Computed values

Crystal & Space group & System & Method & Remark & Result \\
\hline
orthorhombic bismuth metasilicate & Cmc21 & - & PET-OMat-S (machine-learned potential) & - & volume 14.5 Å³/atom \\
marcasite-type ruthenium diantimonide & - & (001) biaxial strain, ε∥ = +2%, ε⊥ = 0 & r2SCAN meta-GGA & - & energy relative to the unstrained cell 17.74 meV/atom; mean in-plane stress, positive in tension 6.364 GPa \\
tetragonal BaSrNb2O6 & P4/mmm & - & MACE-MPA-0 (machine-learned potential) & - & lowest optical phonon at the zone centre (negative if imaginary) 46.93 cm⁻¹ \\
rhombohedral Li7TaO6 & R3 & - & PET-OMAD-S (machine-learned potential) & - & elastic constant C44 77.79 GPa; Poisson's ratio (Hill average) 0.231; longitudinal speed of sound in a polycrystal 6.551 km/s; transverse speed of sound in a polycrystal 3.873 km/s; elastic Debye temperature 610.5 K \\
TiSnS4 & Pc & +1.2% biaxial strain in the (001) plane & DFT (PBEsol) & - & longest distance from Ti to its first shell of neighbours 2.745 Å; strain normal to the (001) plane -0.911 % \\
orthorhombic Ti2WMoSi4 & Pmm2 & +3% biaxial strain parallel to (001) & r2SCAN meta-GGA & - & density of states within about 0.2 eV of the Fermi level 0.380 states/eV per atom \\
monoclinic ZnSn2GeO4 & Cm & pressure: 2 GPa & rev-vdW-DF2 & doubtful & hole mass (harmonic mean over directions) 2.138 m_e \\
monoclinic MgHg3S3Se & Pm & - & DFT (PBE) & - & mean distance from the Hg site to its 4 nearest neighbours 2.620 Å \\
CdMnSe2 & P3m1 & - & HSE06 hybrid DFT & - & magnetic moment 1.25 μB/atom \\
trigonal Ru3SiGe4 & P3m1 & - & DFT (PBEsol) & - & formation energy 0.08 eV/atom \\
stannous selenide & - & 2D sheet, strained +2% along both in-plane axes & DFT (PBEsol) & doubtful & electron effective mass 0.18 m_e \\
trigonal TaMoS3Se & P3m1 & +1.6% biaxial strain parallel to (0001) & DFT-LDA & - & computed band gap 0.00 eV \\